Computed values

* CaYAgZn in F-43m: PBEsol (remark: without LO-TO splitting) highest zone-center phonon frequency 195 cm⁻¹
* Al3BP3As in Pmm2: PBEsol (remark: without LO-TO splitting) highest zone-center phonon frequency 621 cm⁻¹
* N₂ScY in C2/m, #12: r²SCAN (remark: without LO-TO splitting) highest zone-center phonon frequency 656 cm⁻¹
* Cu2ZrP2 in P-3m1: PET-OMat-S (machine-learned potential) (remark: without LO-TO splitting) highest zone-center phonon frequency 328 cm⁻¹
* BiCuS₂ in I4̄2d, #122: PET-OMAD-S+D3(BJ) (machine-learned potential) (remark: without LO-TO splitting) highest zone-center phonon frequency 305 cm⁻¹
* ordered BeZnTe₀.₅Se₁.₅ in Pm, #6: r²SCAN (remark: without LO-TO splitting) highest zone-center phonon frequency 494 cm⁻¹
* Cu2InScO4 in C2/m: r²SCAN (remark: without LO-TO splitting) highest zone-center phonon frequency 687 cm⁻¹
* AlGaTe₃ in Cc, #9, +1% biaxial strain parallel to (100): HSE06 (remark: without LO-TO splitting) highest zone-center phonon frequency 340 cm⁻¹
* ordered Ga₀.₅Al₀.₅N in P3m1, #156: PET-OMAD-S (machine-learned potential) (remark: without LO-TO splitting) highest zone-center phonon frequency 692 cm⁻¹
* Au₃CsSe₂ in P3̄m1, #164: r²SCAN (remark: without LO-TO splitting) highest zone-center phonon frequency 240 cm⁻¹
* LaNiO2 in P4/mmm, -2.4% biaxial strain in the (001) plane, other dimensions held: LDA+U (remark: doubtful; without LO-TO splitting) highest zone-center phonon frequency 652 cm⁻¹
* MoS₂SnTe₂ in C2, #5: PET-OMat-S (machine-learned potential) (remark: without LO-TO splitting) highest zone-center phonon frequency 455 cm⁻¹
* AuHfNiZn in F4̄3m, #216: PET-OMat-S (machine-learned potential) (remark: without LO-TO splitting) highest zone-center phonon frequency 148 cm⁻¹
* ZrMoN2 in P-6m2: LDA (remark: without LO-TO splitting) highest zone-center phonon frequency 560 cm⁻¹
* BiIn₄ in P3̄m1, #164, under uniaxial strain of -0.8% in the [11̄00] direction: MACE-MPA-0 (machine-learned potential) (remark: without LO-TO splitting) highest zone-center phonon frequency 89 cm⁻¹
* AlNbO4 in Cmmm: MACE-MPA-0 (machine-learned potential) (remark: without LO-TO splitting) highest zone-center phonon frequency 781 cm⁻¹
* Cs4AuCuAs2 in C2/m, -1.5% uniaxial strain along [100]: PBEsol (remark: without LO-TO splitting) highest zone-center phonon frequency 269 cm⁻¹
* GeSiSnSr₂ in Pm, #6: r²SCAN (remark: without LO-TO splitting) highest zone-center phonon frequency 343 cm⁻¹
* Ba₂S₃Sr in Immm, #71: SOGGA11 (remark: without LO-TO splitting) highest zone-center phonon frequency 183 cm⁻¹
* LaNaTe₂ in R3̄m, #166: r²SCAN (remark: without LO-TO splitting) highest zone-center phonon frequency 156 cm⁻¹
* AlCuTe₂ in R3m, #160: HSE06 (remark: without LO-TO splitting) highest zone-center phonon frequency 386 cm⁻¹
* CsPRb₂ in Fm3̄m, #225, in the unit cell of CsRb₂As: HSE06 (remark: without LO-TO splitting) highest zone-center phonon frequency 90 cm⁻¹
* Al₄Ru₂Sc₃Ti₃ in I4/mmm, #139, shear strain of +2.25% between the [100] and [001] directions: PBEsol (remark: without LO-TO splitting) highest zone-center phonon frequency 359 cm⁻¹
* MgScZr2N in P4/mmm: PBEsol (remark: without LO-TO splitting) highest zone-center phonon frequency 530 cm⁻¹
* Ba₂O₅RbTa in Immm, #71, -0.8% biaxial strain parallel to (010): PBEsol (remark: without LO-TO splitting) highest zone-center phonon frequency 676 cm⁻¹
* Ta2WRu in Fm-3m: r²SCAN (remark: without LO-TO splitting) highest zone-center phonon frequency 213 cm⁻¹
* Sn4SSe2Te in P2/m, on the lattice of Pb4SSe2Te: PBEsol (remark: without LO-TO splitting) highest zone-center phonon frequency 141 cm⁻¹
* Co2AlSi2 in P-3m1, +0.75% biaxial strain in the (10-10) plane: HSE12s (remark: without LO-TO splitting) highest zone-center phonon frequency 428 cm⁻¹
* GeHg₃O₄ in P1, #1: rVV10 (remark: without LO-TO splitting) highest zone-center phonon frequency 722 cm⁻¹
* IO₄Sc₂Tm in P4/mmm, #123: SevenNet-l3i5 (machine-learned potential) (remark: without LO-TO splitting) highest zone-center phonon frequency 573 cm⁻¹
* MnPt3Ga2 in P-3m1: r²SCAN (remark: not the ground state; without LO-TO splitting) highest zone-center phonon frequency 218 cm⁻¹
* ordered HgGaS₁.₅Se₀.₅ in Cm, #8, in the unit cell of In₂Ga₂S₃Se: rVV10 (remark: without LO-TO splitting) highest zone-center phonon frequency 338 cm⁻¹